Al7As4Sb3 (R3, No. 146) / PBEsol0 / theoretical lowest direct band-gap energy E_dir 2.959 eV
Sn2MoNb5 (P-4m2, No. 115), biaxially strained by -2% in the (001) plane / DFT-r2SCAN / lattice strain Δd/d0 of the (001) planes 1.425 %
RuCoNiSi6 (Imm2), at 9 GPa / r2SCAN+rVV10 / theoretical band gap Eg 0.0 eV
AlPt2Sc2 (Immm, No. 71) / PET-OMat-S (machine-learned potential) / bulk elastic modulus 126 GPa
C6FI2N3O6 (C2, No. 5) / HISS / theoretical band gap Eg 3.5 eV
InSb (Pmna) / v2-sregTM / density of states within about 0.4 eV of the Fermi energy 0.523 states/eV per atom
Zn4Pd3CuBa2 (C222, No. 21) / DFT (LDA) (remark: doubtful: it includes the strain energy of another functional's geometry) / formation enthalpy -0.3 eV per atom
TaTi3C3 (Cmcm, No. 63), biaxially strained by +1.6% in the (010) plane / DFT-r2SCAN / maximum first-shell bond length around tantalum 2.209 Å / lattice strain Δd/d0 of the (010) planes -0.995 %